Crystal  Space group  measured  Theory  Remark  Formation energy [eV/atom]
Hf₄Fe₃Zn  P4/mmm  -  HSE06 hybrid DFT  -  0.04
Mg2In3  R-3m  -  GAM  doubtful: it includes the strain energy of another functional's geometry  0.04
ZrCrSe₄  P2/m  -  HSE06 hybrid DFT  doubtful: it includes the strain energy of another functional's geometry  -1.02
TiRh  P4/mmm  TiRh (phase not stated): formation enthalpy = -143 kJ/mol (calorimetry at 1400 K, high-temperature mixing calorimetry)  r2SCAN meta-GGA  -  -0.80
Mn₂W₇  P3̄m1  -  r2SCAN meta-GGA  -  0.16
Ti₃NbAl₁₂  Im3̄m  -  r2SCAN meta-GGA  -  -0.39
Rb2LiI3Br6  C2/m  -  PET-OMAD-S (machine-learned potential)  -  -0.97
TaTcIrAl  P4̄3m  -  LAK  -  -0.87
Ca2LuRuO6  P4/mmm  -  vdW-DF2  doubtful: it includes the strain energy of another functional's geometry  -2.53
Zr₄RhCu  Cmmm  -  PET-MAD-S 1.6 (machine-learned potential)  -  -0.38
MgLuCu₂  Amm2  -  r2SCAN-L  doubtful: it includes the strain energy of another functional's geometry  -0.16
grumiplucite (HgBi2S4)  C2/m  -  r2SCAN meta-GGA  -  -0.41
NbCu₂Al  P6₃/mmc  -  DFT (PBEsol)  -  -0.10
CaGeH6  R-3  -  WC  -  -0.05
Na₅InF₈  C2/m  -  PET-MAD-S 1.6 (machine-learned potential)  -  -2.93
Sc₄In₂GaN₇  I4mm  -  r2SCAN meta-GGA  -  -1.23